compound & symmetry & theory & ΔE to next VB (same spin) [eV] \\
\hline
radium iron sulfide RaFe2S4 & I4/m, tetragonal & r²SCAN & 0.19 \\
F5HRu & C2/c, monoclinic & r2SCAN+rVV10 & 0.00 \\